Computed values

Task: estimate the vdW-DF2 result for ordered Mg0.25Hg0.75S0.5Te0.5 [R3m].
Answer: softest optical mode frequency at q = 0 (negative if unstable) 16.58 cm⁻¹

Task: estimate the G0W0+BSE result for Li3AuSe2 [R-3c].
Answer: 589 nm refractive index with excitonic contributions included 2.636

Q: What does r²SCAN+D3(BJ)-ATM+SOC give for ScSF [P4/nmm] (on the lattice of YSF)?
A: The calculated minimum direct energy gap is 1.305 eV.

Task: estimate the DFT-PBEsol result for SrLaPt2Sb2 [P-3m1].
Answer: E_f -1.1 eV per atom

Task: estimate the DFT-PBEsol result for ZrCu2Sn [P63/mmc].
Answer: mean atomic volume 16 Å3/atom

Task: estimate the DFT-r2SCAN result for KLi2F3 [Immm].
Answer: static dielectric constant 7

Task: estimate the DFT-PBEsol result for Ti3Zn [Pm-3n].
Answer: softest optical mode frequency at q = 0 (negative if unstable) 150.4 cm⁻¹, EPC constant λ 0.405 and 300 K electron mean free path 4.143 nm

Task: estimate the HISS result for Sn2GeSi [I212121].
Answer: calculated band gap 0.5 eV

Task: estimate the DFT-PBEsol result for AlB4N5 [R3m].
Answer: electron band mass 0.50 m_e

Q: What does DFT-r2SCAN give for ordered Al1.5Ga0.5CO [Fmm2] (uniaxially strained by +1.6% along [010], zero transverse strain)?
A: The mean nearest-neighbour distance is 1.917 Å, the min. Ga–1NN distance is 1.907 Å and the longest center-to-vertex distance in the Ga coordination polyhedron is 1.907 Å.

Q: What does PET-OMAD-S (machine-learned potential) give for CaAg5 [P6/mmm]?
A: The c44 is 27.87 GPa, the Poisson's ratio (Hill) is 0.325, the longitudinal wave speed c_L in a polycrystal is 3.880 km s⁻¹, the aggregate shear-wave velocity V_S is 1.974 km s⁻¹ and the elastic Debye temperature θ_D is 242.4 K.

Q: What does DFT-PBEsol give for Cs3FCl2 [P-3m1]?
A: The c33 is 25.90 GPa, the c44 is 12.34 GPa, the Poisson's ratio (Hill) is 0.317, the longitudinal wave speed c_L in a polycrystal is 2.655 km s⁻¹, the aggregate shear-wave velocity V_S is 1.375 km s⁻¹ and the elastic Debye temperature θ_D is 139.6 K.

Q: What does r²SCAN+D3(BJ)-ATM+SOC give for SrGaScS4 [P4/nbm]?
A: The electron band mass is 0.35 m_e.

Task: estimate the DFT-r2SCAN result for CaAgPO4 [I-4].
Answer: c13 55.54 GPa, c33 56.61 GPa, c44 4.89 GPa, Poisson's ratio (Hill) 0.446, longitudinal wave speed c_L in a polycrystal 4.443 km s⁻¹ and aggregate shear-wave velocity V_S 1.382 km s⁻¹

Q: What does DFT-r2SCAN give for ordered In0.75Al0.25P0.25As0.75 [Pmm2] (4 GPa) (remark: without LO-TO splitting)?
A: The maximum zone-center phonon frequency (no LO-TO splitting) is 414 cm⁻¹.

Q: What does DFT-r2SCAN give for CSi3 [P-6m2] (under biaxial strain of +1.5% in the (0001) plane)?
A: The unit-cell parameter a is 3.473 Å, the lattice constant c is 11.64 Å, the mass density is 2.629 g/cm³, the mean nearest-neighbour distance is 2.041 Å, the min. C–1NN distance is 1.920 Å and the longest center-to-vertex distance in the C coordination polyhedron is 2.081 Å.

Task: estimate the GAM result for HgTa2O6 [Imm2].
Answer: mean atomic volume 14 Å3/atom

Q: What does DFT-PBEsol give for ferroelectric lithium tantalate [R3c] ([0001] axis strained uniaxially by +1.5%)?
A: The strain energy is 1.635 meV/atom and the uniaxial stress (+ tensile, − compressive) is 3.343 GPa.

Q: What does DFT-HSE06 give for Ag3Tl2BiO6 [C2/m] (+0.8% biaxial strain in the (100) plane)?
A: The unit-cell parameter a is 6.047 Å, the b-axis lattice constant is 10.60 Å, the lattice constant c is 6.721 Å, the mass density is 8.444 g/cm³, the mean nearest-neighbour distance is 2.136 Å and the min. Tl–1NN distance is 2.278 Å.

Task: estimate the DFT-HSE06 result for BaGa2As2O7 [R32].
Answer: mass density 4.282 g/cm³, mean nearest-neighbour distance 1.858 Å, unit-cell parameter a 5.359 Å, lattice constant c 25.19 Å and avg. NN distance at the Ba site (6 neighbors) 2.785 Å

Q: What does EAM (force field) give for TaW2Mo5 [I4/mmm]?
A: The Hill shear modulus is 121.9 GPa, the polycrystalline Young's modulus (Hill) is 319.0 GPa, the c11 is 442.9 GPa, the c12 is 194.1 GPa, the c13 is 193.2 GPa and the c33 is 447.1 GPa.

Task: estimate the MACE-MPA-0 (machine-learned potential) result for CaAu2AgZn2 [P-3m1].
Answer: softest optical mode frequency at q = 0 (negative if unstable) 50.02 cm⁻¹

Task: estimate the GFN1-xTB (tight binding) result for ordered Hf0.5Zr0.5Ta0.5Nb2.5S6 [P1] (remark: doubtful).
Answer: orientationally averaged effective hole mass (harmonic average) 5.196 m_e

Q: What does DFT-r2SCAN give for Na2AcYTe3S [Pm]?
A: The electron band mass is 0.52 m_e.

Task: estimate the AM05 result for BaNi2P2 [I4/mmm] (3 GPa).
Answer: mean density of states in a window of roughly ±0.2 eV centred on E_F 0.719 states/eV per atom

Q: What does DFT-PBEsol give for Pt2PdAl [P4/mbm]?
A: The bulk modulus is 220 GPa.

Task: estimate the DFT-r2SCAN result for ordered CaAuAs0.5P0.5 [C2/m] (remark: doubtful).
Answer: E_mix (ref. CaAuAs and CaAuP, both P63mc) -0.513 meV/atom

Q: What does rev-vdW-DF2 give for trinickel aluminide [Fm-3m]?
A: The mean atomic volume is 11 Å3/atom.

Task: estimate the rVV10 result for GeClBr [C2/m] (1 GPa).
Answer: mean atomic volume 27 Å3/atom

Task: estimate the DFT-PBEsol result for ordered Sn0.25Si0.75 [R-3m] (under biaxial strain of -3% in the (0001) plane).
Answer: mean atomic volume 22 Å3/atom

Task: estimate the DFT-r2SCAN result for HfPdAuIn [Imm2].
Answer: unit-cell parameter a 4.702 Å, b-axis lattice constant 4.706 Å, lattice constant c 6.611 Å, mass density 13.55 g/cm³, mean nearest-neighbour distance 2.871 Å and average nearest-neighbor distance around Au (CN = 8) 2.875 Å

Task: estimate the PET-OMAD-S (machine-learned potential) result for YVSe4 [I41/a] (remark: doubtful: the cell is unstable against strain in DFT).
Answer: c11 89.49 GPa, c12 55.97 GPa, c13 49.88 GPa, c33 85.78 GPa and c44 10.40 GPa